First-principles data

- InGaZnO4 (IGZO) (P2/m), Au at the Ga position (AuGa), Ga and Zn ordered in rows, charge -1, spin 1/2, about Cs symmetry, nucleus: In with 6 O at 2.15 to 2.22 Å, 3.64 Å from the atom with the most spin, mean of 2 alike: DFT-HSE06 (remark: the isotropic part lacks core polarization) principal ¹¹⁵In hyperfine value (smallest in size) -3.14 MHz, principal ¹¹⁵In hyperfine value (middle in size) -4.87 MHz, principal ¹¹⁵In hyperfine value (largest in size) -4.95 MHz